{"formula": "Co₃Al₂Si", "sg": "P-3m1, no. 164", "xc": "PBEsol+DMFT", "largest lasting moment of a d shell in the paramagnet [μB]": 0.291, "largest instantaneous moment of a d shell [μB]": 1.322, "mass enhancement of the quasiparticles": 1.556}
{"formula": "Ca₂Ir₃As₄", "sg": "P4mm, no. 99", "case": "-0.75% uniaxial strain along [001]", "xc": "DFT-r2SCAN", "energy relative to the unstrained cell [meV/atom]": 0.341, "uniaxial stress, positive in tension [GPa]": -0.849}
{"formula": "Cs₃H₂F", "sg": "P-3m1, no. 164", "xc": "GW (G₀W₀@PBEsol)", "calculated smallest direct gap [eV]": 5.042, "median energy of the optical transitions [eV]": 13.26}
{"formula": "LaCoGe", "sg": "P4/nmm, no. 129", "case": "spins ferromagnetic", "xc": "DFT-HSE06", "net moment [μB/atom]": 0.6}
{"formula": "MnPd4Pt", "sg": "C2/m", "case": "+2% biaxial strain in the (001) plane", "xc": "CHGNet 0.3.0 (machine-learned potential)", "energy relative to the unstrained cell [meV/atom]": 6.251, "mean in-plane stress, positive in tension [GPa]": 3.175}
{"formula": "Cu2STe", "sg": "I-42d", "xc": "MACE-MPA-0 (machine-learned potential)", "remark": "without LO-TO splitting", "top optical phonon [cm-1]": 279}
{"formula": "ordered CdPb₂Se₁.₅S₁.₅", "sg": "P1, no. 1", "xc": "DFT-r2SCAN", "energy of formation [eV/atom]": -0.7}
{"formula": "BeCu₂SiS₄", "sg": "I-4, no. 82", "xc": "HISS", "remark": "doubtful: it includes the strain energy of another functional's geometry", "energy relative to the I-42m order [meV/atom]": -40.86}
{"formula": "Sn₂Ge₃C", "sg": "Cm, no. 8", "xc": "DFT-PBEsol", "density of states within about 0.2 eV of the Fermi level [states/eV per atom]": 0.076}
{"formula": "ordered BeSn₀.₅Si₀.₅P₀.₅As₁.₅", "sg": "P1, no. 1", "xc": "DFT-PBEsol", "volume [Å³/atom]": 20}
{"formula": "Ti2Pt2S3Se5", "sg": "Pm", "xc": "r2SCAN+rVV10", "volume [Å³/atom]": 21}
{"formula": "ordered Si₀.₅Sn₀.₅", "sg": "Pm-3m, no. 221", "xc": "WC", "remark": "doubtful: it includes the strain energy of another functional's geometry", "energy relative to the P3m1 structure [meV/atom]": 249.2}